Calculated properties

Calculations on Mg<sub>3</sub>ZnO<sub>4</sub> (P4/mmm) with DFT-PBEsol yield a total-energy difference E − E_R-3m of -2.13 meV atom⁻¹. With DFT-PBEsol, we obtain for SnGe<sub>4</sub>SSe<sub>4</sub> (C2/m) a cell parameter a of 13.13 Å, a unit cell dimension b of 3.956 Å, a lattice parameter c of 9.728 Å, a crystal density of 5.717 g/cc, a ⟨d<sub>NN</sub>⟩ of 2.734 Å and an interaxial angle β in the conventional cell of 119.5 °.